Calculated properties

crystal & system & method & remark & O 1s BE shift (initial state only) vs. mean O BE of the defect-free film [eV] & defect-induced initial-state shift in the O 1s binding energy of the same atom [eV] \\
\hline
amorphous InGaZnO4 of low density (5.24 g/cm³) & O atom (bonded to 2 Ga and 1 Zn; 2.81 Å from the defect) at interstitial H (charge +1; as a hydroxyl; nearest metals In at 2.6 Å, Zn at 2.6 Å, Ga at 2.7 Å, In at 2.8 Å and Zn at 2.8 Å) & r2SCAN & not checked against measurements; a learned potential made the glass; without the cell's charged background, about 0.2 eV higher per unit of positive charge; with the core hole its sign may differ & -0.25 & -0.27 \\